First-principles data

Crystal; System; Functional; Remark; Lower limit of lg(r_TiSi2(001)/r_SiO2) at 250 °C; Lower limit of lg(r_TiSi2(001)/r_SiO2) at 350 °C; log10 of the TiSi2(001)/SiO2 uptake rate ratio, upper limit, at 250 °C; log10 of the TiSi2(001)/SiO2 uptake rate ratio, upper limit, at 350 °C
bare C54-TiSi2(001) vs. a-SiO2 (4.1 OH/nm²); "initial uptake of tricarbonyl(trimethylenemethane)ruthenium after the inhibitor aniline (100 Pa; a full layer wherever it stays), precursor partial pressure 10 Pa"; transition-state theory on rev-vdW-DF2//r2SCAN+rVV10 (no better than guessing on published processes); "this method missed its lab check on sticking probabilities; first steps on ideal surfaces, not a film's selectivity; one patch of a glass that a learned potential made; the limits are for a further step that takes 1 s or no time; the reference surface relaxed to a lower form; the slab has a lower form; this approach missed its lab check on selectivity; uptake on TiSi2(001) is rough"; -34.0; -28.6; -31.6; -24.6